Calculated properties

Nb2CoCuSn2 [P3m1] by PET-OMat-S (machine-learned potential) -> bulk modulus 127 GPa
SiSn [Fm-3m], +0.75% biaxial strain in the (001) plane by MACE-MPA-0 (machine-learned potential) (remark: without LO-TO splitting) -> highest zone-center phonon frequency 181 cm-1
palladium nickel germanide PdNiGe [P63/mmc, hexagonal] by PBEsol -> density 9.938 g/cm³, mean distance to the nearest neighbour 2.484 Å, lattice constant a 4.186 Å, lattice constant c 5.235 Å, mean distance from the Pd site to its 11 nearest neighbours 2.634 Å; vs experiment: PdNiGe (PbFCl type, P4/nmm): density = 9.74 g/cm³ (X-ray density, X-ray diffraction)
barium zirconium hafnium oxide Ba2ZrHfO6 [P4/mmm, tetragonal] by PBE -> volume 15.0 Å³/atom